crystal & space group & case & theory & remark & result \\
\hline
Na$_{3}$BaLaO$_{4}$ & C2/m & - & DFT (r2SCAN) & - & calculated minimum direct band gap 3.39 eV \\
ScBe3AlC3 & P21/m & (10-1) surface & DFT (r2SCAN) & - & surface formation energy 1.44 J m⁻² \\
K$_{2}$NiP & Cmcm & - & DFT (r2SCAN) & - & formation energy per atom -0.29 eV atom⁻¹ \\
Al$_{3}$GaP$_{4}$/GaP heterostructure with an anion-first interface and +2.5% strain in GaP & - & - & VASP (LAK) & positive if it keeps its carrier in the second material & valence-band offset ΔE$_{v}$ 0.479 eV; CBM offset -0.159 eV \\
configuration 166557 of the defect formed by inserting 2 oxygen atom(s) into silicon & - & - & our DFT code (PBEsol) & - & energy difference ΔE with respect to the starting configuration -0.30 eV \\
samarium vanadate & I4$_{1}$/amd & - & DFT (r2SCAN) & 4f moments left out & net magnetization 0.00 μB/atom \\
CaRh$_{2}$B$_{2}$ (100) & Fddd & - & r²SCAN+rVV10 & - & surface formation energy 2.02 J m⁻² \\
SnSe doped to 10^20.4 cm⁻³ with sodium and grown at 700 °C with the anion chemical potential a fraction 0.7 of the way from the anion-poor to the anion-rich limit & - & - & VASP (PBEsol with hybrid band edges) & - & log₁₀(p/cm⁻³) 20.39; acceptor energy level 0.00163 eV; dopant supersaturation 0.0284 eV \\
Nb$_{4}$Ni$_{7}$Al$_{4}$ & P$\bar{4}$3m & - & DFT (r2SCAN) & - & formation energy per atom -0.41 eV atom⁻¹ \\
americium monoxide & Fm$\bar{3}$m & - & DFT (r2SCAN) & the magnetic order is undecided & net magnetization 0.00 μB/atom \\
Sc$_{3}$Mn$_{3}$SiAs$_{2}$ & P$\bar{6}$2m & - & DFT (r2SCAN) & - & volumetric mass density 5.36 g/cm³; E$_{hull}$ (compound itself excluded from the hull) 15 meV per atom; atomization energy per atom 4.49 eV atom⁻¹; D(E$_{F}$) 0.44 per eV per atom \\
Mg$_{2}$Zr$_{3}$ & P$\bar{3}$m1 & - & DFT (r2SCAN) & - & formation energy per atom 0.05 eV atom⁻¹ \\